DFT results

1. Ag4Cu2Ni3 in Cm, #8: PET-OMat-S (machine-learned potential) formation enthalpy 0.1 eV per atom
2. AgPdSc2 in Fm-3m, #225: r2SCAN formation enthalpy -0.6 eV per atom
3. Na5AuBr4 in C2/m: PET-MAD-S 1.6 (machine-learned potential) formation enthalpy -1.5 eV per atom
4. Al2CaCu2 in P4/nmm, #129: AM05 formation enthalpy -0.2 eV per atom
5. calcium fluoride hydride in Pmc2_1, #26: SCAN (remark: doubtful: it includes the strain energy of another functional's geometry) formation enthalpy -2.4 eV per atom
6. Ag2SnTe3 in Cc, #9: HSE06 formation enthalpy -0.2 eV per atom
7. Sc2Ti2Ni8AlGa3 in Cm: PBEsol formation enthalpy -0.6 eV per atom
8. Al2AsGa2In2P3Sb2 in P1, #1: PBEsol formation enthalpy -0.2 eV per atom